Pb₂Pt (space group P31m, trigonal) by r2SCAN+rVV10 -> density of states within about 0.4 eV of the Fermi energy 0.496 states/eV per atom
Al₃Zr₃C₅ (space group P6₃/mmc, hexagonal), +2% [0001] uniaxial strain by r2SCAN -> density of states within about 0.4 eV of the Fermi energy 0.086 states/eV per atom, strain energy Es 5.159 meV/atom, axial stress under uniaxial loading (tensile positive) 6.689 GPa
Co₇Mo₃Ti₃ (space group R3m, rhombohedral), biaxially strained by -0.75% in the (112̄0) plane by PBEsol -> density of states within about 0.4 eV of the Fermi energy 1.191 states/eV per atom, strain energy Es 2.256 meV/atom, direction-averaged in-plane stress σip (positive for tension) -3.622 GPa
Al₆VY (space group Cmmm, orthorhombic), Amm2 site ordering, fraction of unlike pairs = 80% by r2SCAN -> density of states within about 0.4 eV of the Fermi energy 0.360 states/eV per atom
W₃TaS₈ (space group Pmm2, orthorhombic), at 4 gigapascals by GFN1-xTB (tight binding) -> density of states within about 0.4 eV of the Fermi energy 0.281 states/eV per atom
Zr₂HfN₃ (space group P2/m, monoclinic) by LDA -> density of states within about 0.4 eV of the Fermi energy 0.321 states/eV per atom
VTi₃O₈ (space group Immm, orthorhombic), +1% [010] uniaxial strain by WC (remark: doubtful) -> density of states within about 0.4 eV of the Fermi energy 0.283 states/eV per atom, spin polarisation in the vicinity of the Fermi level 88.43 %
NbMo₂TiS₈ (space group P3m1, trigonal) by LDA -> density of states within about 0.4 eV of the Fermi energy 0.306 states/eV per atom
SnBaN₃ (space group Imma, orthorhombic), lattice parameters set to BaSnO₃ values by PBE -> density of states within about 0.4 eV of the Fermi energy 0.999 states/eV per atom
SnSiGe₈C₂ (space group Cm, monoclinic) by r2SCAN+rVV10 -> density of states within about 0.4 eV of the Fermi energy 0.078 states/eV per atom
ScB₅P₆ (space group P6̄2m, hexagonal), lattice parameters set to AlB₅P₆ values by PBE+D3(BJ) (remark: doubtful) -> density of states within about 0.4 eV of the Fermi energy 0.121 states/eV per atom
Hf8C3N3 (space group C2/m), +2% biaxial strain in the (001) plane by LAK -> density of states within about 0.4 eV of the Fermi energy 0.399 states/eV per atom
Hf₂W₃Si₁₀ (space group C2/m, monoclinic), lattice parameters set to W₃Mo₂Si₁₀ values by PBE -> density of states within about 0.4 eV of the Fermi energy 0.258 states/eV per atom
tungsten(IV) sulfide (space group Pmn2₁, orthorhombic) by PBE+D3(BJ) -> density of states within about 0.4 eV of the Fermi energy 0.296 states/eV per atom
Nb5Ga13 (space group Cmmm), -3% uniaxial strain along [001] by PBE -> density of states within about 0.4 eV of the Fermi energy 0.269 states/eV per atom, strain energy Es 7.050 meV/atom, axial stress under uniaxial loading (tensile positive) -4.712 GPa
ZnW₆SiSe₆ (space group P6̄, hexagonal), at 6 gigapascals by GFN1-xTB (tight binding) -> density of states within about 0.4 eV of the Fermi energy 0.237 states/eV per atom
Mo₃TiTe₈ (space group Imm2, orthorhombic) by revTPSS -> density of states within about 0.4 eV of the Fermi energy 0.427 states/eV per atom
Ti2TaRh6Pt3 (space group Pmm2) by r2SCAN -> density of states within about 0.4 eV of the Fermi energy 0.569 states/eV per atom
Cu₂TeSe (space group P6̄m2, hexagonal) by r2SCAN -> density of states within about 0.4 eV of the Fermi energy 0.339 states/eV per atom
Nb₂TiN₃ (space group C2/m, monoclinic), biaxially strained by -3.6% in the (001) plane by r2SCAN+D3(BJ) -> density of states within about 0.4 eV of the Fermi energy 0.416 states/eV per atom
cupric chromite (space group Imma, orthorhombic) by PBE (remark: doubtful) -> density of states within about 0.4 eV of the Fermi energy 0.566 states/eV per atom
TaW2MoS8 (space group Pmm2) by GFN1-xTB (tight binding) -> density of states within about 0.4 eV of the Fermi energy 0.375 states/eV per atom
Y3Pd4 (space group R-3), +4.5% uniaxial strain along [0001], other dimensions held by r2SCAN -> density of states within about 0.4 eV of the Fermi energy 0.501 states/eV per atom, strain energy Es 17.39 meV/atom, axial stress under uniaxial loading (tensile positive) 5.699 GPa
NiRu₃Si₈ (space group Cmmm, orthorhombic) by PW91 -> density of states within about 0.4 eV of the Fermi energy 0.466 states/eV per atom